Simulation summary

compound & case & theory & remark & result \\
\hline
low-cristobalite SiO$_2$ (101) facet terminated by single silanols at 4.9/nm² & C atom (in C5H5MgO3; bonded to H and 2 C; C-C 1.34 to 1.47 Å) of the adsorbed product of the step O-Mg(C5H5)* + O3 → O-Mg(C5H5O3)* (earlier: MgCp2 binds at O-H and loses Cp as CpH), coverage = 0.61/nm2 & HSE06 ΔSCF on r2SCAN+rVV10 geometries & its lab check passed, but had no case like this; the product may have lower forms & binding energy E$_b$ of the carbon 1s level with respect to the vacuum level of the surface without adsorbates (calibrated to one measured line) 289.54 eV \\
adsorbate-free β-Si$_3$N$_4$(10$\bar{1}$0) & C atom (bonded to 3 H and C) of intact adsorbed EtSH, coverage = 0.76/nm2 & HSE06 ΔSCF on r2SCAN+rVV10 geometries & its lab check passed, but had no case like this & binding energy E$_b$ of the carbon 1s level with respect to the vacuum level of the surface without adsorbates (calibrated to one measured line) 291.14 eV \\
hydroxylated α-Al2O3(0001), with 15.3 bridging OH per nm² & C atom (bonded to 3 H and C; one of 6 alike) of intact adsorbed Al(OiPr)3, coverage 0.73 per nm² & PBEsol ΔSCF on r2SCAN+rVV10 geometries & its lab check passed, but had no case like this & binding energy E$_b$ of the carbon 1s level with respect to the vacuum level of the surface without adsorbates (calibrated to one measured line) 289.23 eV \\
clean ($\bar{1}$11)-oriented monoclinic ZrO$_2$ surface & C atom (bonded to 3 H and C; one of 6 alike) of intact adsorbed SiH2(NHtBu)2, coverage = 0.75/nm2 & HSE06 ΔSCF on r2SCAN+rVV10 geometries & its lab check passed, but had no case like this & binding energy E$_b$ of the carbon 1s level with respect to the vacuum level of the surface without adsorbates (calibrated to one measured line) 289.86 eV \\
bare 2×2 adatom–rest-atom reconstructed (111) face of Si & C atom (in C2H5S; bonded to 3 H and C) of reacted EtSH (split into C2H5S (on Si) and H (on Si)), coverage = 0.65/nm2 & r2SCAN ΔSCF on r2SCAN+rVV10 geometries & its lab check passed, but had no case like this; the real surface's full reconstruction is left out; other products may be lower & binding energy E$_b$ of the carbon 1s level with respect to the vacuum level of the surface without adsorbates (calibrated to one measured line) 289.46 eV \\
pristine tungsten (110) substrate & C atom (bonded to H and 2 C, and to 2 W of the surface) of intact adsorbed ZrCp(NMe2)3, coverage = 0.88/nm2 & r2SCAN ΔSCF on r2SCAN+rVV10 geometries & its lab check passed, but had no case like this; partly dissociated, with a bond stretched by over 18% & BE(C 1s) relative to the Fermi edge with single-line experimental calibration 284.61 eV \\
clean ($\bar{1}$11)-oriented monoclinic HfO$_2$ surface & C atom (in C4H10N; bonded to 3 H and C; one of 2 alike) of the adsorbed product of the step SiH2(NEt2)2 → SiH2(NEt2)* + NEt2*, coverage = 0.76/nm2 & HSE06 ΔSCF on r2SCAN+rVV10 geometries & its lab check passed, but had no case like this; the product may have lower forms & binding energy E$_b$ of the carbon 1s level with respect to the vacuum level of the surface without adsorbates (calibrated to one measured line) 289.46 eV \\
pristine iridium (111) substrate & C atom (bonded to 2 C and Co, and to Ir of the surface) of intact adsorbed dicobalt hexacarbonyl tert-butylacetylene, coverage = 0.63/nm2 & r2SCAN ΔSCF on r2SCAN+rVV10 geometries & its lab check passed, but had no case like this; partly dissociated, with a bond stretched by over 18%; at best metastable, as a reacted form is lower & BE(C 1s) relative to the Fermi edge with single-line experimental calibration 283.63 eV \\
bare anatase TiO2(101) & C atom (bonded to 2 F and 2 C; one of 4 alike) of intact adsorbed octafluorocyclobutane, coverage 0.86 per nm² & r2SCAN ΔSCF on r2SCAN+rVV10 geometries & its lab check passed, but had no case like this & binding energy E$_b$ of the carbon 1s level with respect to the vacuum level of the surface without adsorbates (calibrated to one measured line) 296.39 eV \\
pristine copper (111) substrate & C atom (in C10H14CuO4; bonded to O and 2 C; one of 4 alike) of the adsorbed product of the step Cu(acac)2 → Cu(acac)* + acac*, coverage = 1.14/nm2 & r2SCAN ΔSCF on r2SCAN+rVV10 geometries & its lab check passed, but had no case like this; the product may have lower forms & BE(C 1s) relative to the Fermi edge with single-line experimental calibration 285.90 eV \\
bare Cu$_2$O(111) surface & C atom (in C11H19O2; bonded to H and 2 C) of reacted 2,2,6,6-tetramethyl-3,5-heptanedione (enol) (split into C11H19O2 (on Cu) and H (on O)), coverage = 0.81/nm2 & r2SCAN ΔSCF on r2SCAN+rVV10 geometries & its lab check passed, but had no case like this; another termination may be more stable; the surface is metastable, as it has a lower form; includes a rearrangement of the slab; other products may be lower; less sure, as electrons probably drifted into a level that the hole pulls down & binding energy E$_b$ of the carbon 1s level with respect to the vacuum level of the surface without adsorbates (calibrated to one measured line) 289.21 eV \\
Si$_{0.5}$Ge$_{0.5}$(100)-(2×1):Cl with one Cl per dimer atom & C atom (in CH3; bonded to 3 H, and to Si of the surface) of reacted AlMe3 (split into C2H6AlCl (with Cl from the slab, on Cl) and CH3 (on Si)), coverage = 0.82/nm2 & r2SCAN ΔSCF on r2SCAN+rVV10 geometries & its lab check passed, but had no case like this; one random arrangement of the alloy; other products may be lower & binding energy E$_b$ of the carbon 1s level with respect to the vacuum level of the surface without adsorbates (calibrated to one measured line) 289.19 eV \\
adsorbate-free Ge(100) with buckled Ge-Ge dimers in a p(2×2) arrangement & C atom (bonded to 3 H and C; 2.1 Å above the adsorbate-free surface's top heavy atom; one of 2 alike) of intact adsorbed AlEt3, coverage = 0.78/nm2 & PBEsol ΔSCF on r2SCAN+rVV10 geometries & its lab check passed, but had no case like this; at best metastable, as a reacted form is lower & binding energy E$_b$ of the carbon 1s level with respect to the vacuum level of the surface without adsorbates (calibrated to one measured line) 288.90 eV \\
amorphous InGaZnO$_4$ with a surface OH density of 6.9 nm⁻² & C atom (in a molecule with no bond to the surface; bonded to 3 H and C; one of 4 alike) of intact adsorbed SiH3(NiPr2), coverage = 0.86/nm2 & r2SCAN ΔSCF on r2SCAN+rVV10 geometries & its lab check passed, but had no case like this; one small patch, and a learned potential made the glass; the surface is metastable, as it has a lower form & binding energy E$_b$ of the carbon 1s level with respect to the vacuum level of the surface without adsorbates (calibrated to one measured line) 289.68 eV \\
AlN(0001) with 3/4 ML of F (1 ML = one per top-layer Al atom) & C atom (bonded to O, and to Al of the surface) of intact adsorbed CO, coverage = 1.00/nm2 & PBEsol ΔSCF on r2SCAN+rVV10 geometries & its lab check passed, but had no case like this; the slab has an unscreened polarization field; the slab's own field lowers the top's lines by roughly 0.55 eV against the substrate's; a bond of the surface opens; less sure, as electrons probably drifted into a level that the hole pulls down & binding energy E$_b$ of the carbon 1s level with respect to the vacuum level of the surface without adsorbates (calibrated to one measured line) 295.14 eV \\